{"formula": "amorphous InGaZnO4 quenched at 270 K/ps", "case": "Zn atom (neighbours O at 1.90, 1.91, 1.99 and 2.22 Å; nearest metal Zn at 2.68 Å; 2.7 Å from the defect) at an O vacancy (charge +2; the missing O was bonded to 2 Ga and 1 Zn; nearest metals Ga at 2.1 Å, Ga at 2.7 Å, Zn at 2.7 Å, Ga at 3.4 Å and Zn at 3.9 Å)", "xc": "HSE06 on r2SCAN geometries", "remark": "such values missed their lab check; a learned potential made the glass", "quadrupole coupling C_Q of ⁶⁷Zn [MHz]": 38.6, "field-gradient asymmetry η": 0.88}